{"formula": "Al incorporated in place of trivalent Si (bonded to three C) near the interface between SiO2 and basal-plane 4H-SiC", "case": "interface 1 (SiO2 on the silicon face, (0001), of 4H-SiC), 0.8 Å into the 4H-SiC", "xc": "HSE06 hybrid DFT", "remark": "one site in one model; this method missed its lab check", "Fermi contact coupling of 27Al at the atom carrying the most spin, charge state -1 [MHz]": 692.7}
{"formula": "interstitial H near the a-Al2O3/a-SiO2 interface", "case": "site in a-Al2O3 at 2.6 Å from interface no. 1, bound to 1 O in the +1 state and to 2 Al in the -1 state", "xc": "HSE06 hybrid DFT", "remark": "one site in one model; the H stays a proton, with its electrons on the stack's own atoms; this method missed its lab check", "Fermi contact coupling of 27Al at the atom carrying the most spin, charge state 0 [MHz]": 1129.1}